Formula & Space group & Case & Theory & Remark & Result & measured \\
\hline
orthorhombic TiNbGe$_2$Si$_2$ & F222 & - & DFT (PBEsol) & - & E$_{form}$ -0.55 eV atom⁻¹ & - \\
beta-SbO2 & C2/c & +0.8% uniaxial strain along [001] & PBEsol+D3(BJ) & - & energy difference ΔE with respect to the unstrained lattice 0.393 meV per atom; stress along the uniaxial loading direction (positive for tension) 1.271 GPa & - \\
AlB3P4 & Imm2 & at 2 GPa & PBE+D3(BJ) & doubtful & density of states within about 0.2 eV of the Fermi energy 0.093 states/eV per atom & - \\
monoclinic LaLuO$_3$ & P2$_1$/m & ε$_{biax}$ = -1.2% in the (100) plane & PET-OMat-S+D3(BJ) (machine-learned potential) & - & energy difference ΔE with respect to the unstrained lattice 3.102 meV per atom; direction-averaged in-plane stress σ$_{ip}$ (positive for tension) -2.943 GPa & - \\
rhombohedral ZnGeN$_2$ & R$\bar{3}$m & - & PET-OMAD-S (machine-learned potential) & - & compression modulus 212 GPa & - \\
monoclinic PbZnS$_2$ & Cm & ε$_{biax}$ = -0.75% in the (010) plane & DFT-LDA & - & harmonic average of the effective mass of holes over crystal directions 0.401 m_e & - \\
fcc Sn & - & - & SevenNet-0 (machine-learned potential) & - & compression modulus 48 GPa & Sn (β, I41/amd): bulk modulus = 58.2 GPa (293 K) \\
orthorhombic BaZrTi$_2$O$_7$ & Imma & - & SevenNet-0 (machine-learned potential) & - & compression modulus 159 GPa & - \\
hexagonal TiMoS$_4$ & P$\bar{6}$m2 & - & PBE+D3(BJ) & - & softest optical mode frequency at q = 0 (negative if unstable) 34.06 cm-1 & - \\
CoNi2Cu & I-4m2 & - & MS2 & doubtful: it includes the strain energy of another functional's geometry & E$_{form}$ 0.05 eV atom⁻¹ & - \\
YPtAl & P-62m & - & PET-OMat-S (machine-learned potential) & without LO-TO splitting & maximum zone-center phonon frequency (no LO-TO splitting) 287 cm-1 & - \\
rhombohedral Bi$_3$SbS$_3$Te$_3$ & R3m & - & PBE+D3(BJ) & - & V/N 28.7 Å3/atom & - \\